triclinic MgNiGe3As4 (#2); r²SCAN+rVV10; total magnetic moment per atom 0.0 Bohr magnetons per atom
Ti2Pd2In (P4/mbm); DFT (r2SCAN) (remark: the magnetic order is undecided); total magnetic moment per atom 0.0 Bohr magnetons per atom
HfTi2CdC2 (P63/mmc); DFT (r2SCAN); total magnetic moment per atom 0.0 Bohr magnetons per atom
triclinic Mg3Mo (#2); DFT (r2SCAN); total magnetic moment per atom 0.0 Bohr magnetons per atom
orthorhombic MgV2O5 (#63); DFT (r2SCAN); total magnetic moment per atom 0.0 Bohr magnetons per atom
tetragonal ZnNiZrO4 (#91); r²SCAN+U; total magnetic moment per atom 0.0 Bohr magnetons per atom
rhombohedral CsHgBr3 (#167); r²SCAN+rVV10; total magnetic moment per atom 0.0 Bohr magnetons per atom
monoclinic LaSc2N3 (#11); DFT (r2SCAN); total magnetic moment per atom 0.0 Bohr magnetons per atom
orthorhombic BaZnAs2O5 (#63); DFT (r2SCAN); total magnetic moment per atom 0.0 Bohr magnetons per atom
tetragonal FeCoAu2 (#129); DFT (r2SCAN) (remark: the magnetic order is undecided); total magnetic moment per atom 1.2 Bohr magnetons per atom
orthorhombic Li3GaBi2 (#72); r²SCAN+rVV10; total magnetic moment per atom 0.0 Bohr magnetons per atom
trigonal Ru2BeO (#156); DFT (r2SCAN); total magnetic moment per atom 0.0 Bohr magnetons per atom
MnFeSe2I (Pmmm); r²SCAN+rVV10 (remark: the magnetic order is undecided); total magnetic moment per atom 0.0 Bohr magnetons per atom
monoclinic Lu2VMnC3 (#8); DFT (r2SCAN); total magnetic moment per atom 0.0 Bohr magnetons per atom
tetragonal Zn3TeSe2 (#119); r²SCAN+rVV10; total magnetic moment per atom 0.0 Bohr magnetons per atom
triclinic GaTi3O6 (#1); r²SCAN+U; total magnetic moment per atom 0.0 Bohr magnetons per atom
orthorhombic Cu5CoSc6O13 (#38); r²SCAN+U; total magnetic moment per atom 0.0 Bohr magnetons per atom
rhombohedral Y5C (#166); DFT (r2SCAN) (remark: the magnetic order is undecided); total magnetic moment per atom 0.3 Bohr magnetons per atom
tetragonal Ac2Mo2O7 (#88); r²SCAN+U; total magnetic moment per atom 0.4 Bohr magnetons per atom
trigonal AgTaSb2Te6 (#164); r²SCAN+rVV10 (remark: the magnetic order is undecided); total magnetic moment per atom 0.1 Bohr magnetons per atom
tetragonal HgGeMoBr6 (#129); r²SCAN+rVV10; total magnetic moment per atom 0.0 Bohr magnetons per atom
rhombohedral Ge3Si (#166); DFT (r2SCAN); total magnetic moment per atom 0.0 Bohr magnetons per atom
tetragonal Cu4In2GaAlS8 (#81); DFT (r2SCAN); total magnetic moment per atom 0.0 Bohr magnetons per atom
triclinic Y2TiN2 (#1); DFT (r2SCAN); total magnetic moment per atom 0.0 Bohr magnetons per atom